r2SCAN+SOC predicts that Li substituting for Au in Y3Ru2Au (space group P4/mmm) (1 in 4) has a substitution energy of 1.6 eV.

MS1 predicts that a neutral potassium vacancy (3-fold site) in orthorhombic K$_7$NbAs$_4$ (space group Pmn2$_1$, No. 31) (24 atoms/cell) has a net spin moment of the cell of 0.999 μB and a largest spin moment on one atom of 0.148 μB.

HSE06 hybrid DFT predicts that antimony substituting for indium (11-fold site) in trigonal Pd$_2$In$_3$ (space group P$\bar{3}$m1, No. 164) (1-in-18 replacement) (remark: doubtful) has a density of states within about 0.4 eV of the Fermi level of 0.250 states/eV per atom.

HSE06 hybrid DFT predicts that a (10$\bar{1}$1)-oriented surface of rhombohedral TiAu$_3$Zn$_3$ (space group R$\bar{3}$, No. 148) (t$_{film}$ = 11.0 Å) (remark: doubtful) has a work function of 4.4 eV.

mBEEF gives a (1 0 1)-oriented surface of tetragonal Y$_5$Au$_4$Al (space group P4/mmm, No. 123) (t$_{film}$ = 13.9 Å) a work function of 3.6 eV.

DFT (PBEsol) gives chromium substituting for iron in tetragonal EuFe$_2$Si$_2$ (space group I4/mmm, No. 139) (1-in-10 replacement) a density of states within about 0.4 eV of the Fermi level of 2.013 states/eV per atom, a spin polarisation near the Fermi level of 50.31 %, a net spin moment of the cell of 37.05 μB and a largest spin moment on one atom of 6.570 μB.

r2SCAN meta-GGA gives cubic ZrPtPd$_4$ (space group F$\bar{4}$3m, No. 216) a Poisson's ratio (Hill average) of 0.335, a longitudinal speed of sound in a polycrystal of 4.871 km/s, a transverse speed of sound in a polycrystal of 2.425 km/s and an elastic Debye temperature of 320.4 K.

r2SCAN meta-GGA gives Sc8As4S3 (space group C2/m) a formation energy of -1.7 eV per atom.

r2SCAN meta-GGA gives tetragonal CaAl$_4$ (space group I4/mmm, No. 139) a lattice constant a of 4.334 Å and a lattice constant c of 11.19 Å. Measurements on it find a = 4.358, c = 11.092 Å (BaAl4 type).

HSE06 hybrid DFT predicts that the (100) surface of CaMnRuSi2 (space group I-4m2) (4.0 Å film) (remark: doubtful: it includes the strain energy of another functional's geometry) has a surface energy of 1.4 J/m².

r2SCAN meta-GGA gives C substituting for Se in wurtzite CdSe (space group P63mc) (1 in 18) a lattice constant a of 4.283 Å, a lattice constant c of 7.082 Å, a mean distance from the doped site to its 4 nearest neighbours of 2.305 Å and a change in volume per atom of -2.581 %.

r2SCAN+D3(BJ)-ATM+SOC gives the (001) surface of MgGaAs (space group C2) (15.0 Å film) a work function of 3.3 eV.